Simulation summary

r2SCAN+rVV10 gives an isolated Cu adatom on W(110) a closest W separation at the diffusion saddle point (lowest-barrier hop) of 2.48 angstrom, a height above the topmost atom of the clean surface at the saddle point of the lowest-barrier hop of 2.03 angstrom, a Bader charge at the saddle point of the lowest-barrier hop of -0.18 e and an adatom spin moment magnitude (Hirshfeld) at the lowest-barrier hopping saddle point of 0.00 μB.